Computed values

| Crystal | Space group | Case | Functional | Energy in BEEF-vdW above the lower structure in its try's report [meV per atom] |
|---|---|---|---|---|
| hexagonal Sc1 Te1 | P6_3/mmc | compare: structure | BEEF-vdW against the same structure relaxed again | 19 |